Simulation summary

Cd4Hg3S6Se (R3m), neutral S vacancy (site 6 of 6), 42-atom cell; r2SCAN+D3(BJ); net magnetic moment of the simulation cell (spin only): 0.000 μB; max. atomic spin moment ms: 0.000 μB